First-principles data

With r2SCAN with half a core hole, we obtain for an O atom (of a hydroxyl; neighbours Zn at 2.05 Å (which has 4 O), In at 2.22 Å (5 O), In at 2.25 Å (6 O); H at 0.966 Å; 0.97 Å from the defect) at interstitial H (charge +1; as a hydroxyl; nearest metals Zn at 2.5 Å, In at 2.8 Å, In at 2.8 Å, Ga at 3.0 Å and In at 3.1 Å) in non-crystalline InGaZnO4 formed by cooling at 270 kelvin per picosecond (1 eV broadening, energy scale calibrated to ZnO's measured peak) (remark: not checked against measurements; a learned potential made the glass) an absolute height of the 1st of 2 peaks in the oxygen K-edge absorption spectrum of 1.15 Mb and a σ_abs at O K-edge peak 2 of 2 of 0.95 Mb.
With r2SCAN with half a core hole, we obtain for an O atom (neighbours Ga at 1.85 Å (which has 4 O), Ga at 1.88 Å (5 O), In at 2.30 Å (6 O), In at 2.44 Å (6 O)) in amorphous oxide of In and Ga in the atomic ratio 3:1 (defect-free, quenched sample 8, 1 eV broadening, energy scale calibrated to ZnO's measured peak) (remark: not checked against measurements; a learned potential made the glass) an absolute height of the 1st of 4 peaks in the oxygen K-edge absorption spectrum of 1.13 Mb, a σ_abs at O K-edge peak 2 of 4 of 0.87 Mb, a σ_abs at the 3rd of 4 O K-edge peaks of 1.08 Mb and an O K-edge XAS peak cross-section (peak 4 of 4) of 0.49 Mb.
Calculations on an O atom (of a hydroxyl; neighbours Zn at 2.02 Å (which has 4 O), In at 2.16 Å (5 O), In at 2.34 Å (6 O); H at 1.010 Å; 1.01 Å from the defect) at interstitial H (charge +1; as a hydroxyl; nearest metals Zn at 2.4 Å, Zn at 2.6 Å, Zn at 2.6 Å, In at 2.7 Å and In at 2.8 Å) in amorphous In-Zn oxide (In:Zn = 1:2) (1 eV broadening, energy scale calibrated to ZnO's measured peak) with LAK with a full core hole on r2SCAN geometries (remark: not checked against measurements; a learned potential made the glass) yield an absolute height of the 1st of 2 peaks in the oxygen K-edge absorption spectrum of 0.75 Mb and a σ_abs at O K-edge peak 2 of 2 of 1.63 Mb.
With LAK with a full core hole on r2SCAN geometries, we obtain for an O atom (neighbours Ga at 1.92 Å (which has 3 O), In at 2.13 Å (6 O), In at 2.16 Å (5 O); 3.0 Å from the defect) at an O vacancy (charge 0; the missing O was bonded to 3 In and 1 Ga; nearest metals Ga at 1.4 Å, In at 1.8 Å, In at 2.3 Å, In at 2.9 Å and Ga at 3.7 Å) in amorphous mixed oxide of indium, gallium and zinc in the atomic proportions 3:2:1 (1 eV broadening, energy scale calibrated to ZnO's measured peak) (remark: not checked against measurements; a learned potential made the glass; the structure isn't a minimum in HSE06) an absolute height of the 1st of 3 peaks in the oxygen K-edge absorption spectrum of 0.98 Mb, a σ_abs at O K-edge peak 2 of 3 of 0.71 Mb and a σ_abs at the 3rd of 3 O K-edge peaks of 0.70 Mb.
Calculations on an O atom (neighbours Zn at 1.96 Å (which has 4 O), Zn at 2.02 Å (4 O), Zn at 2.08 Å (3 O), In at 2.26 Å (6 O); 2.35 Å from the defect) at an O vacancy (charge 0; the missing O was bonded to 4 Zn; nearest metals Zn at 1.6 Å, Zn at 1.6 Å, Zn at 1.7 Å, Zn at 2.1 Å and Ga at 3.5 Å) in amorphous mixed oxide of indium, gallium and zinc in the atomic proportions 5:1:6 (1 eV broadening, energy scale calibrated to ZnO's measured peak) with LAK with a full core hole on r2SCAN geometries (remark: not checked against measurements; a learned potential made the glass) yield an absolute height of the 1st of 3 peaks in the oxygen K-edge absorption spectrum of 1.37 Mb, a σ_abs at O K-edge peak 2 of 3 of 0.57 Mb and a σ_abs at the 3rd of 3 O K-edge peaks of 0.45 Mb.
With LAK with a full core hole on r2SCAN geometries, we obtain for an O atom (of a hydroxyl; neighbours Zn at 1.92 Å (which has 4 O), Zn at 2.08 Å (5 O), Zn at 2.09 Å (4 O); H at 1.003 Å; 1.0 Å from the defect) at interstitial H (charge +1; as a hydroxyl; nearest metals Zn at 2.5 Å, Zn at 2.6 Å, Zn at 2.6 Å, Zn at 2.7 Å and Zn at 2.7 Å) in amorphous Ga-Zn oxide (Ga:Zn = 1:5) (1 eV broadening, energy scale calibrated to ZnO's measured peak) (remark: not checked against measurements; a learned potential made the glass; includes a lasting rearrangement of the glass) an absolute height of the 1st of 3 peaks in the oxygen K-edge absorption spectrum of 0.75 Mb, a σ_abs at O K-edge peak 2 of 3 of 1.44 Mb and a σ_abs at the 3rd of 3 O K-edge peaks of 0.51 Mb.
Calculations on an O atom (neighbours Zn at 1.84 Å (which has 4 O), Zn at 1.89 Å (4 O), In at 2.09 Å (6 O)) in amorphous mixed oxide of indium, gallium and zinc in the atomic proportions 3:1:1 (defect-free, quenched sample 5, 1 eV broadening, energy scale calibrated to ZnO's measured peak) with r2SCAN with a full core hole (remark: not checked against measurements; a learned potential made the glass) yield an absolute height of the 1st of 3 peaks in the oxygen K-edge absorption spectrum of 1.16 Mb, a σ_abs at O K-edge peak 2 of 3 of 0.48 Mb and a σ_abs at the 3rd of 3 O K-edge peaks of 0.40 Mb.
With r2SCAN with a full core hole, we obtain for an O atom (neighbours Ga at 1.84 Å (which has 4 O), Ga at 1.85 Å (4 O), Ga at 2.15 Å (5 O)) in amorphous oxide of Ga and Zn in the atomic ratio 5:1 (defect-free, quenched sample 1, 1 eV broadening, energy scale calibrated to ZnO's measured peak) (remark: not checked against measurements; a learned potential made the glass) an absolute height of the 1st of 3 peaks in the oxygen K-edge absorption spectrum of 1.21 Mb, a σ_abs at O K-edge peak 2 of 3 of 0.98 Mb and a σ_abs at the 3rd of 3 O K-edge peaks of 0.70 Mb.